At the PBE+D3 level, the point defect Se$_{\mathrm{Sb}}$ (next to 1 Cd and 3 Sn) in CdSb$_{2}$Sn in R3m (1 of 14 replaced) (remark: doubtful: it includes the strain energy of another functional's geometry) shows an energy of substitution of -0.21 eV.

At the DFT (PBE) level, the point defect Pt$_{\mathrm{Cu}}$ (site 2 of 2) in Cu$_{3}$Ni$_{3}$Sn$_{2}$ in Pmm2 (1 of 12 replaced) (remark: doubtful: it includes the strain energy of another functional's geometry) shows an energy of substitution of -0.62 eV.

At the DFT (LDA) level, the point defect Cd$_{\mathrm{Cu}}$ in AgCuS in Cmcm (1 of 8 replaced) (remark: doubtful: it includes the strain energy of another functional's geometry) shows an energy of substitution of 1.03 eV.

At the PBE+D3(BJ) level, the point defect Zn$_{\mathrm{Ga}}$ in AlAs$_{3}$Ga$_{2}$ in Cm (1 of 10 replaced) (remark: doubtful: it includes the strain energy of another functional's geometry) shows an energy of substitution of 0.77 eV.